Calculated properties

Crystal; System; Functional; Remark; P–Cl bond length [Å]; Closest P–O contact distance to the surface [Å]; Longest P–O(surf) bond length [Å]; z coordinate relative to the highest non-hydrogen atom of the slab without adsorbate [Å]
hydroxylated (-111) face of monoclinic-phase ZrO2 bearing 4.5 bridging OH groups per square nanometer; "P atom (in ClP; bonded to Cl, and to 2 O of the surface) of reacted PCl3 (split into ClP (on O) and 2 × Cl (on Zr)), coverage 0.75 per nm²"; r2SCAN+rVV10; other products may be lower; 2.21; 1.63; 1.74; 1.0